Simulation summary

r2SCAN meta-GGA predicts that the Ag3CuAl3(110) surface [I4mm] (film 4.2 angstroms in thickness) (remark: doubtful) has a D(E) averaged from about 0.2 eV below to about 0.2 eV above EF of 0.299 states/eV per atom.
HSE06 hybrid DFT predicts that ScPtAg [P4/nmm] has a D(E) averaged from about 0.2 eV below to about 0.2 eV above EF of 0.475 states/eV per atom.
HSE06 hybrid DFT gives the Ta2VC2(11-20) surface [R-3m] (film 6.1 angstroms in thickness) a D(E) averaged from about 0.2 eV below to about 0.2 eV above EF of 0.454 states/eV per atom.
r2SCAN meta-GGA gives a 2D sheet of Pd2Te2SeS [P3m1] (3 monolayers) a D(E) averaged from about 0.2 eV below to about 0.2 eV above EF of 0.374 states/eV per atom.
HISS predicts that the YGaGe(11-20) surface [P3m1] (film 4.1 angstroms in thickness) has a D(E) averaged from about 0.2 eV below to about 0.2 eV above EF of 0.405 states/eV per atom.
DFT (PBEsol) predicts that the (11-20) surface of Zr3NbGa2C2 [P3m1] (8.1 Å film) has a D(E) averaged from about 0.2 eV below to about 0.2 eV above EF of 0.628 states/eV per atom.
rev-vdW-DF2 predicts that the LaPd2GaGe(100) surface [P4/nmm] (film 6.5 angstroms in thickness) has a D(E) averaged from about 0.2 eV below to about 0.2 eV above EF of 0.720 states/eV per atom.
HISS predicts that the (110) surface of FePt5Zn4 [P4/mmm] (6.0 Å film) (remark: doubtful) has a D(E) averaged from about 0.2 eV below to about 0.2 eV above EF of 0.153 states/eV per atom and a spin polarisation near the Fermi level of -2.93 %.
DFT (PBEsol) gives SrNiCuSi [P-6m2] a D(E) averaged from about 0.2 eV below to about 0.2 eV above EF of 0.462 states/eV per atom, an arithmetic mean of the Voigt and Reuss shear moduli of 39.34 GPa, a Hill-averaged Young's modulus of 101.1 GPa, a C11 of 197.0 GPa, a C12 of 62.98 GPa and a C13 of 24.63 GPa.
optB88-vdW predicts that a (11-20) film of Ta4SnC2P (about 8 Å thick (on the ordered crystal's own axes)) has a D(E) averaged from about 0.2 eV below to about 0.2 eV above EF of 0.579 states/eV per atom.
r2SCAN+rVV10 gives the (001) surface of ScHfNi [Pnma] (15.3 Å film) a D(E) averaged from about 0.2 eV below to about 0.2 eV above EF of 0.787 states/eV per atom.
r2SCAN meta-GGA predicts that the HfRuSi(010) surface [Pnma] (film 6.1 angstroms in thickness) has a D(E) averaged from about 0.2 eV below to about 0.2 eV above EF of 0.560 states/eV per atom.
HSE12s+SOC gives the HfTi2N2(010) surface [Immm] (film 4.1 angstroms in thickness) a D(E) averaged from about 0.2 eV below to about 0.2 eV above EF of 0.543 states/eV per atom.
r2SCAN meta-GGA predicts that the V3C(110) surface [Cmcm] (film 8.4 angstroms in thickness) has a D(E) averaged from about 0.2 eV below to about 0.2 eV above EF of 0.656 states/eV per atom.
LDA+U gives the TbPtP(11-20) surface [P-6m2] (film 4.1 angstroms in thickness) a D(E) averaged from about 0.2 eV below to about 0.2 eV above EF of 0.550 states/eV per atom, a spin polarisation near the Fermi level of 32.07 % and a max. atomic spin moment ms of 5.946 μB.
DFT (PBEsol) gives the IrIn2O6(001) surface [Pnnm] (film 13.1 angstroms in thickness) a D(E) averaged from about 0.2 eV below to about 0.2 eV above EF of 0.575 states/eV per atom.